Simulation summary

We ran r²SCAN on an O atom (neighbours Ga at 1.80 Å (which has 4 O), In at 2.05 Å (5 O), In at 2.21 Å (5 O); 3.08 Å from the defect) at interstitial H (charge -1; as H on metal; nearest metals In at 1.8 Å, In at 2.8 Å, Zn at 3.1 Å, Ga at 3.1 Å and Zn at 3.3 Å) in a-InGaZnO4 cooled at a rate of 270 × 10¹² K/s (remark: such values missed their lab check; a learned potential made the glass; usually not the lowest form at this charge) and found that its ¹⁷O C_Q is 5.40 MHz and its electric field gradient asymmetry parameter is 0.56.